First-principles data

formula & symmetry & case & functional & remark & formation energy from the elements [eV atom⁻¹] \\
\hline
orthorhombic YTaN$_2$O & Pmc2$_1$, #26 & - & LDA & doubtful: it includes the strain energy of another functional's geometry & -2.31 \\
tetragonal Cu$_2$CrSe$_4$ & P$\bar{4}$2m, #111 & isolated sheet, 1L & MACE-MPA-0 (machine-learned potential) & doubtful: it includes the strain energy of another functional's geometry & -0.26 \\
rhombohedral Mn$_3$CrFe$_3$Co$_4$Si$_5$ & R3m, #160 & - & MACE-MPA-0 (machine-learned potential) & - & -0.40 \\
monoclinic HfZr$_2$Se$_3$Te$_2$S & Cm, #8 & - & r2SCAN-L & doubtful: it includes the strain energy of another functional's geometry & -1.36 \\
monoclinic Pb$_8$Se$_5$S & C2/m, #12 & - & HSE06 & - & -0.36 \\
tetragonal Hf$_4$CuAg$_3$Ge$_8$ & I$\bar{4}$2m, #121 & - & r²SCAN & - & -0.30 \\
orthorhombic FePd$_3$Cu & Cmcm, #63 & - & PET-OMat-S (machine-learned potential) & - & -0.12 \\
Pt3SnSeS7 & Cm & - & HSE06+D3(BJ) & - & -0.53 \\
HfTiSe4 & C2/m & - & PET-OMAD-S (machine-learned potential) & doubtful: it includes the strain energy of another functional's geometry & -1.21 \\
monoclinic Sr$_3$Tl$_6$AsP$_5$ & Cm, #8 & - & LDA & doubtful: it includes the strain energy of another functional's geometry & -0.41 \\
tetragonal Fe$_4$Pt$_4$Ni & I4/mmm, #139 & - & PET-OMat-S (machine-learned potential) & - & -0.16 \\
monoclinic Y$_2$RhSn & P2$_1$/m, #11 & - & MACE-MPA-0 (machine-learned potential) & - & -0.80 \\
trigonal Sc$_3$AgAu$_2$Al$_3$ & P31c, #159 & - & PET-OMAD-S (machine-learned potential) & - & -0.66 \\
monoclinic IrRhAl$_4$ & C2/m, #12 & - & MACE-MPA-0 (machine-learned potential) & - & -0.76 \\
Pd3CuGa2 & P4/mmm & - & r²SCAN & - & -0.48 \\
orthorhombic ScHfAg & Pnma, #62 & - & WC & doubtful: it includes the strain energy of another functional's geometry & -0.13 \\
Li2UBr6 & C2/m & - & PBEsol & - & -1.49 \\
trigonal InSnSb & P3m1, #156 & - & PBEsol & - & -0.01 \\
trigonal InSnO$_3$ & P$\bar{3}$1m, #162 & - & MACE-MPA-0 (machine-learned potential) & - & -1.52 \\
AuSn4Sb2 & C2/m & - & OFR2 & doubtful: it includes the strain energy of another functional's geometry & 0.03 \\
trigonal Y$_3$Sb$_2$Te & P$\bar{3}$m1, #164 & - & PBEsol & - & -1.31 \\
tetragonal ScGe$_2$TaO$_8$ & I$\bar{4}$m2, #119 & - & SevenNet-0+D3(BJ) (machine-learned potential) & - & -2.42 \\
hexagonal NbIr$_3$ & P6$_3$/mmc, #194 & - & PET-OMat-S (machine-learned potential) & - & -0.61 \\
RuCoAl & Cmcm & - & PBEsol & - & -0.16 \\
rhombohedral Cu$_2$TeBr$_6$ & R$\bar{3}$, #148 & - & TM & doubtful: it includes the strain energy of another functional's geometry & -0.42 \\
orthorhombic Zr$_8$Al$_3$In & Imm2, #44 & - & N12 & - & -0.35 \\
orthorhombic TiCu$_3$AgAl & Amm2, #38 & - & r²SCAN & - & -0.12 \\
hexagonal MoNiAs & P$\bar{6}$2m, #189 & - & r²SCAN & - & -0.21 \\
orthorhombic ScAgSnS$_3$ & Cmcm, #63 & - & PBEsol & - & -0.98 \\
V7Sn & I4/mmm & - & HSE06 & doubtful: it includes the strain energy of another functional's geometry & -0.10 \\
tetragonal PbSn$_4$S$_5$ & I4, #79 & - & HSE06 & - & -0.40 \\
rhombohedral Pt$_4$Ag & R$\bar{3}$m, #166 & - & PET-MAD-S 1.6 (machine-learned potential) & - & -0.02 \\